crystal & space group & case & method & ΔH$_f$ (E$_F$ = E$_{VBM}$ + E$_g$/2) [eV] \\
\hline
Cu$_2$CdGeSe$_2$S$_2$ & Fmm2 & N on the Se site, in the growth that favours it most & r2SCAN with HSE06 band edges & 2.65 \\